Simulation summary

Be₂Co₂Th (I4/mmm) by PBE → magnetic moment 0.00 μB per atom
CuNiS₄W (P4̄2c) by r2SCAN (remark: the magnetic order is undecided) → largest site-resolved magnetic moment 0.72 Bohr magnetons, magnetisation μ0M 0.00 T, energy by which FM order is favored over the best competing order -0.6 meV per magnetic atom
AuBa₂Bi (Cmcm) by r2SCAN → volumetric mass density 6.74 g/cc, cohesive energy (E_coh) 3.36 eV per atom, Fermi-level density of states 0.151 per eV per atom
BaNpO₃ (Pnma) by r2SCAN → magnetic moment 0.00 μB per atom
AlAuHf (F4̄3m) by r2SCANh → heat of formation -0.63 eV per atom
CsTlO2 (P63/mmc) by HSE06 → calculated band gap 2.19 eV
PdYZn (P6̄2m) by r2SCAN → magnetic moment 0.00 μB per atom
CrLi₂O₃ (P1̄) by r2SCAN+U → volumetric mass density 3.26 g/cc
Cl₁₃MgMn₄Na₂ (C2/m) by r2SCAN+U → heat of formation -1.70 eV per atom
O₅VW (P4/nmm) by PBE → magnetic moment 0.00 μB per atom
RbClO4 (I41/amd) by r2SCAN → volumetric mass density 3.13 g/cc, E_compound − E_competing phases 27 meV/atom, cohesive energy (E_coh) 2.97 eV per atom [measured: RbClO4 (Pnma): density = 3.01 g/cm³]
Ca2Zn3Ge (P6/mmm) by PBEsol, harmonic → minimum PBEsol ω_opt at Γ (< 0 if imaginary) 88 cm-1, highest zone-centre vibrational frequency in PBEsol neglecting LO–TO splitting 228 cm-1, minimum phonon wavenumber over wave vectors that double the unit cell (DFT-PBEsol, negative when imaginary) -52 cm-1, largest imaginary phonon frequency from PBEsol (shown as negative, 0 if none) -52 cm-1, maximum lattice vibrational frequency at the PBEsol level 235 cm-1